Simulation summary

Ga4InAs4Sb (space group Imm2, No. 44), (010) face, 8.3 Å film by r2SCAN => calculated band gap 1.0 eV
Ni5Pd4Fe4, thin film exposing the (100) face, about 9 Å thick (on the ordered crystal's own axes) by HSE06 => calculated band gap 0.0 eV
CrRbSe2 (space group R-3m, No. 166), (11-20) face, 3.8 Å film by r2SCAN => calculated band gap 0.0 eV
RbSrCl2Br (space group P4/mbm) by sX-LDA => calculated band gap 5.3 eV
BaAuGa2, (001) film, about 14 Å thick (on the ordered crystal's own axes), with In for the outermost Ga by MS-B86bl => calculated band gap 0.0 eV
InScSe2 (space group R3m, No. 160), (11-20) face, 5.7 Å film by r2SCAN => calculated band gap 1.2 eV
Mg6CuZn (space group I4/mmm), (100) surface, 6.6 Å film by HISS => calculated band gap 0.0 eV
Tl2BeGeTe4 (space group I-42m, No. 121), (001) face, 9.8 Å film by HSEsol => calculated band gap 0.7 eV
Au3Rh2Y3 (space group P-62m, No. 189), (10-10) face, 18.5 Å film by HSE06 => calculated band gap 0.0 eV
Sn2Ge3Se4Te (space group Cm), (010) surface, 4.1 Å film by HISS+SOC => calculated band gap 1.6 eV
Zn8S2TeSe5 (space group Pm, No. 6) by HSE06 => calculated band gap 1.9 eV
Sn2Pb3STe4 (space group R3m, No. 160) by PBEsol => calculated band gap 0.2 eV